Calculated properties

1. R-3m As(0001) on Fm-3m Pt(111): r²SCAN+rVV10 W$_{sep}$ 2.08 J m⁻², minimum interfacial distance 2.37 Å, contact potential difference -1.34 eV
2. Pd$_{3}$Sn (100) deposited on Cu$_{2}$ZnSnSe$_{4}$ (100): r²SCAN+rVV10 (remark: this method failed a lab check: work of separation) W$_{sep}$ 2.20 J m⁻²